We ran r²SCAN (VASP) on C solute atom at an Ga lattice site, coherent TB on (111), in gallium monoarsenide in No. 216 (twinned by rotation, not reflection, net charge +1) (remark: not checked against measurements; uncertain by about 0.005 eV from the potential step across the fault) and found that its dopant segregation energy at the site closest to the fault plane, taken from the side of the polar fault with the lower dopant energy, negative values meaning segregation is favored is 0.030 eV and its dopant segregation energy at the most favorable site near the fault, taken from the side of the polar fault with the lower dopant energy, negative values meaning segregation is favored is -0.036 eV.
When Si in place of one Co atom 0.1 Å below the Co/Si-terminated CoSi(100) surface is calculated with rev-vdW-DF2 (remark: this method missed its lab check on pure metals; run without spin, though it may be magnetic), the segregation energy E_seg with respect to the same type of site at a depth of 4.3 Å (negative if this site is favoured) is -2.06 eV.
We ran PBEsol on r²SCAN geometries on Ti on In's site at the antiphase boundary on (110) in InP in F-43m (after sliding sideways from the ideal structure, charge +1) (remark: not checked against measurements; the reference site may not be converged) and found that its E_seg at the site nearest the fault plane, negative for binding is 0.694 eV and its E_seg at the most stable site near the fault, negative for binding is -0.011 eV.
We ran r²SCAN+rVV10 on rescaled rev-vdW-DF2 geometries on Cl in place of one Sc atom 2.6 Å below the Sc-terminated ScSi(010) surface (axes c < a < b, Cl relaxes off the site) (remark: the same calculation in rev-vdW-DF2 missed its lab check on pure metals; run without spin, though it may be magnetic; a whole plane shifted sideways, so it may depend on the slab's size; reference state: metastable, as a structure with a displaced host atom lies over 1 eV lower) and found that its segregation energy E_seg with respect to the same type of site at a depth of 4.8 Å (negative if this site is favoured) is 0.01 eV.